shorted FeCAP made of (001)-oriented Pca21 Hf0.5Zr0.5O2 and (111)-oriented, titanium-terminated TiN electrodes, 8 cation planes thick, ordered alloy, rock-salt TiN strained to fit the film, abrupt single-domain model, polarization counted from cubic fluorite, polarized from bottom to top, with one added O atom between cation planes 6 and 7 from the bottom, one per 79 Å², neutral cell by spin-polarized r2SCAN+rVV10 on geometries relaxed without spin (remark: not checked against measurements; the film became distorted at an interface) → formation energy of the added O (relative to O2 at 0 K, uncorrected) -4.93 eV
4H-SiC, complex of P substituting for Si and a C monovacancy (PSi–VC), C(k) and Si(k) sites, spin moment 0 μB in the +1 charge state and 1 μB in the 0 charge state, with the +1 state in a metastable geometry by DFT-r2SCAN → mass-weighted displacement ΔQ between the charge states (+1/0) 1.66 amu^½ Å, largest displacement of an atom between the charge states (+1/0) 0.19 Å
Re on Ni's site in amorphous Ni55W45, mean over sites by DFT-r2SCAN (remark: not checked against measurements; a learned potential made the glass; only 1 site gave a value; sites were chosen for an easy hop of the host's atom) → barrier to hop into a neighbouring Ni vacancy 0.42 eV
pristine Rh(111), ordered monolayer of the amine C6H7N (R-NH2 → RNH2*, R = phenyl), packing density 4.6 molecules/nm², 2 per supercell by r2SCAN+rVV10 on rev-vdW-DF2 geometries (remark: not checked against measurements; not every molecule is bonded to the surface) → reaction energy per molecule (from the uncoated surface and the gas, negative if favourable) -1.26 eV
Y-doped tetragonal HfO2 (P42/nmc, 12.5% cation substitution, 3.12% of O sites vacant for charge compensation) with dopants sequentially filling adjacent cation planes perpendicular to the b axis of the polar phase, Hf28Y4O62 supercell, cell shape and volume relaxed to zero stress by HSE06 on r2SCAN+rVV10 geometries (remark: not checked against measurements; the tetragonal cell is distorted, and is tetragonal only on average) → highest filled level relative to the polar Pca21 phase's (aligned at the anions) -0.10 eV, lowest empty level relative to the polar Pca21 phase's (aligned at the anions) 0.48 eV
gaseous Cr(C6H6)(CO)2, name: (benzene)dicarbonylchromium by PBE0-D3(BJ)//ωB97X-D3(BJ) (remark: a ground state's spin is unsure) → electronic energy of the singlet relative to the triplet 0.23 eV
dissociation of adsorbed H2O to adsorbed OH and H on Ru(0001) with 2.5 preadsorbed acetylacetonate ligands per nm², 1.59 nm² cell, acac: acetylacetonate by harmonic transition-state theory on optB88-vdW//rev-vdW-DF2 (remark: the same calculation in rev-vdW-DF2 missed its lab check on clean surfaces' barriers) → log10 of the forward rate constant in s⁻¹ (200 °C) 1.7, log10 of the forward rate constant in s⁻¹ (300 °C) 3.8, log10 of the forward rate constant in s⁻¹ (400 °C) 5.2, log10 of the backward rate constant in s⁻¹ (300 °C, per site at unit coverages) 1.8
TaN [Fm-3m], free-standing 1.02 nm diameter [110] nanowire, 24 atoms per repeat, as Ta12N12 by PBEsol on rescaled r2SCAN geometries (remark: not checked against measurements) → excess energy over the bulk crystal (0 K) 0.525 eV/atom, excess energy per nominal surface area (0 K) 2.04 J/m²
free-standing (010) slab of polar orthorhombic (Pca21) ZrO2 with 6 cation layers, bulk P along [001], NH-substituted surfaces (2 O replaced per 27 Å² on each) by r2SCAN on r2SCAN+rVV10 geometries (remark: not checked against measurements; the bare film is only metastable) → energy change from the bare film (per O replaced by NH, taking up NH3 and giving off H2O, negative if favorable) 0.950 eV
reaction CH* → C* + H* on Si-terminated tetragonal WSi2(112) precovered with 12.1 O per nm², 1.24 nm² of surface per periodic cell by optB88-vdW//rev-vdW-DF2 (remark: not checked against measurements; the surface itself rearranges; the layer rearranges into a higher form than its reference, and a lower one may exist; may include a further rebuilding of the surface) → reaction energy (each species adsorbed separately) 0.71 eV
gaseous MgCl(NEtMe)⁻, doublet, anion of: chloro(ethylmethylamido)magnesium by ωB97X-D3(BJ) → Mg-Cl distance 2.319 Å, Mg-N distance 1.964 Å, Cl-Mg-N angle 115 degrees
hydroxylated (101) face of α-cristobalite SiO2 with 4.9 OH nm⁻² present as single silanols, band of the twist of CH2 bonded to two C (mixed with the wag of CH2 bonded to two C; the higher in wavenumber of 2 such; one mode per cell) at the reacting site after the step Ru(chd)(CO)3 → Ru(chd)(CO)2* + CO (chd = 1,3-cyclohexadiene), cell covering 1.6 square nanometres by r2SCAN+rVV10 (remark: the product may have lower forms) → share of the named motion in the band 41 %
N vacancy with added H and F near the interface of Al2O3 on GaN(0001), 1.5 Å deep in GaN, interface 1, Ga-face (0001) GaN/Al2O3 by DFT-r2SCAN (remark: one site in one model; its depth differs with its charge; the same calculation in HSE06 missed its lab check) → transition level above valence band of GaN (+3/+1) 1.24 eV
gas-phase DI process e⁻ + AlBr3(C4H8O) → AlBr2(C4H8O)⁺ + Br + 2 e⁻, thf: tetrahydrofuran by CCSD(T)//ωB97X-D3(BJ) (remark: not checked against measurements) → thermochemical threshold energy at 0 K 10.17 eV
the first transition state in the aqueous cleavage of the Si-O bond of Si(OH)2-O in the ring Si(OH)2O(SiH2O) (a cluster model of strained SiO2) by H3PO4 with H3O⁺, 3 further explicit waters, etchant at 1 mol/L, its parts already together, associative path; at this point: Si-O forms by ωB97M-V/SMD//B3LYP-D4 → Si-O Wiberg bond order (bond to the leaving group) 0.65, intrinsic atomic orbital charge on the central Si 1.92 e, intrinsic atomic orbital charge on the leaving O -1.01 e, Si-O Wiberg bond order (forming bond) 0.13
ordered Hf0.5Zr0.5O2 [Pc, #7], Al substituting for Hf (AlHf), net spin moment: 2 μB for charge +1, 1 μB for charge 0 by DFT-r2SCAN (remark: the same atoms are lower as another defect; one charge would lose its carrier to a band; such energies were too low in their lab check) → vertical emission energy if radiative (electron capture at charge +1) 3.52 eV
amorphous In-Ga-Zn oxide (In:Ga:Zn = 3:2:1), Ga atom (bonded to 4 O; 2.74 Å from the defect) at an O vacancy holding one H (charge +1; as H on metal; the missing O was bonded to 2 In and 1 Ga; nearest metals In at 1.9 Å, In at 2.1 Å, Ga at 2.7 Å, Ga at 3.1 Å and Ga at 3.4 Å) by LAK on r2SCAN geometries (remark: such values missed their lab check; a learned potential made the glass) → quadrupole coupling C_Q of ⁷¹Ga 23.6 MHz
otherwise hydrogen-terminated Si(110) surface, band of the scissor of PH2 bonded to Ge (one mode per cell) at the reacting site after the step PH3(g) → PH2* + H* (at two bonded surface atoms (bare Ge and bare Ge)), cell covering 1.3 square nanometres by DFT-PBEsol (remark: not checked against measurements; the product may have lower forms; rough, from few k-points) → infrared intensity (per cell, summed over both in-plane directions) 27 km/mol
bare Ir(111) surface, band of the bend of CH bonded to two C and Pt (mixed with the bend of CH bonded to two C and Ir; C-C stretch of CH bonded to two C and Pt; the 2nd highest in wavenumber of 4 such; one mode per cell) at the reacting site after the step Pt(MeCp)Me3 → Pt(MeCp)Me2* + Me*, cell covering 1.0 square nanometres by DFT-PBEsol (remark: such values missed their lab check in r2SCAN+rVV10; other bonds also changed, which the equation doesn't show; the product may have lower forms) → harmonic wavenumber 1033 cm-1
gas-phase dissociation Sn(allyl)Cl3⁺ → Sn(allyl)Cl2 + Cl⁺ by ωB97M-V//ωB97X-D3(BJ) (remark: not checked against measurements) → dissociation energy at 0 K 7.60 eV
(Sc, V) co-doped monoclinic HfO2 (P21/c) with 3.12% Sc and 3.12% V on the cation sites, fully relaxed, single Hf30ScVO64 SQS by HSE06 on r2SCAN+rVV10 geometries (remark: not checked against measurements) → calculated band gap (counting any defect levels) 2.9 eV
α-GaN, complex of B substituting for Ga and the Ga self-interstitial (B_Ga–Ga_i), lowest formation energy configuration for each q by DFT-r2SCAN (remark: not checked against measurements) → relaxation volume (charge 0) 15.8 Å³, slope of the formation energy with tensile biaxial strain in the (001) plane (charge 0) -285 meV/%, slope of the formation energy with tensile strain under uniaxial stress along [100] (charge 0, minimum over orientations) -115 meV/%, slope of the formation energy with tensile strain under uniaxial stress along [100] (charge 0, maximum over orientations) -59 meV/%
monoclinic HfO2 [P21/c], In on Hf's site next to Ta on Hf's site, charge +1, spin 1/2, about C1 symmetry, nucleus: Ta with 7 O at 1.93 to 2.25 Å, part of the defect, 3.71 Å from the atom with the most spin by DFT-HSE06 (remark: transition-metal guests' couplings missed their lab check; the PAW potential made test molecules' isotropic parts too large; the isotropic part lacks core polarization; in a test radical the isotropic part was over 25% off the all-electron value) → isotropic ¹⁸¹Ta hyperfine coupling a -2.25 MHz
lone Pt adatom on an octahedrally coordinated (1T) HfSe2 monolayer by rev-vdW-DF2 (remark: the same calculation in r2SCAN+rVV10 missed its lab check on barriers) → hopping diffusion barrier in the easiest direction 0.541 eV